- naquite (iron monosilicide): LAK ΔHf 0.03 eV per atom [lab value: formation enthalpy -78.659 kJ/mol (298 K)]
- InGaAlAs3 [P3m1]: PET-OMat-S (machine-learned potential) single-crystal elastic constant C44 28.51 GPa, Poisson's ratio (Voigt–Reuss–Hill average) 0.262, empirical Vickers hardness estimate 4.864 GPa, polycrystalline longitudinal sound velocity 4.599 km s⁻¹, S-wave velocity of the polycrystalline material 2.614 km s⁻¹, Debye temperature from elastic constants 293.5 K
- Ba2BiNbO6 [P4/mmm], at 10 GPa: DFT-LDA electronic density of states near the Fermi level (within about 0.2 eV) 0.141 states/eV per atom
- SnHfSr2O6 [I4/m, No. 87]: HSE03 computed band gap Eg 5.29 eV
- RhTi [P4/mmm, No. 123], (001)-plane biaxial strain: +2.4%: r2SCAN meta-GGA unit-cell edge length a 3.012 angstrom, c 3.287 angstrom, D_calc 8.397 g/cm^3, average nearest-neighbor distance 2.690 angstrom, shortest Rh–neighbor distance in the first coordination shell 2.690 angstrom, d_max from Rh to its first coordination shell 3.012 angstrom [lab value: unstrained RhTi (CuAu type, P4/mmm): a = 4.173 Å; unstrained RhTi (phase not stated): density 8.31 g/cm³]
- SnSi7 [Cm, No. 8]: PBE0@PBE computed lowest direct bandgap 1.575 eV
- Ge5Sn7 [P3m1, No. 156]: PET-OMAD-S (machine-learned potential) (remark: without LO-TO splitting) top zone-centre optical mode 242 cm^-1
- Sn5CuO6 [P4mm, No. 99]: r2SCAN+D3(BJ) electronic density of states near the Fermi level (within about 0.4 eV) 0.126 states/eV per atom
- Ru4GeSn3 [R3, No. 146]: GGA-PBEsol mean atomic volume 16.2 Å³/atom
- Nd2SbO2 [I4/mmm], -2% biaxial strain in the (110) plane: PET-OMat-S (machine-learned potential) E_strained − E_unstrained 7.812 meV atom⁻¹, direction-averaged in-plane stress σip (positive for tension) -2.916 GPa
- SrLaMn3O7 [P21]: PBE+U computed band gap on the k-point mesh, which may exceed the true gap (0 if below 0.1 eV) 0.92 eV
- Zr2VW3 [Cmmm]: r2SCAN meta-GGA electronic density of states near the Fermi level (within about 0.2 eV) 0.999 states/eV per atom